DFT results

indium monotelluride (110) surface (C2/m, #12), 16.6 Å film / r2SCAN meta-GGA (remark: doubtful: it includes the strain energy of another functional's geometry) / surface formation energy: 0.19 J/m2
intermetallic BaHg (110) surface (Pm-3m, #221), 14.4 Å film / r2SCAN meta-GGA / N(E) within ~0.2 eV of EF: 0.758 states/eV per atom
potassium bismuth sulfide (R-3m, #166) / r2SCAN meta-GGA / ω_max(Γ) of the simulation cell: 254.2 cm⁻¹
magnesium zinc oxide (MgZn2O3) (Imm2, #44), (010) slab, 14.5 Å film / MACE-MPA-0 (machine-learned potential) / surface formation energy: 0.94 J/m2
luzonite AlGa3As4 (P-43m) / DFT (PBE) / shear modulus (VRH average): 40.39 GPa / polycrystalline Young's modulus (Hill): 99.81 GPa / energy relative to the composition-weighted average of AlAs and GaAs in their F-43m forms: 2.665 meV per atom / polycrystalline Poisson's ratio ν (Hill average): 0.236 / empirical Vickers hardness estimate: 6.099 GPa / polycrystalline longitudinal sound velocity: 4.987 km s⁻¹
Sn2SeO3 (R-3m, #166) / r2SCAN meta-GGA / average volume per atom: 17.1 A^3/atom
SnZnPAs (P3m1, #156), neutral V_Sn, 36-atom cell / HSE06 hybrid DFT (remark: doubtful) / total magnetic moment per cell: 0.000 μ_B / max. atomic spin moment ms: 0.001 μ_B
ordered AlP0.6As0.4 (11-20) surface (R3m, #160), 7.9 Å film / DFT (PBE) / CBM depth below vacuum: 4.29 eV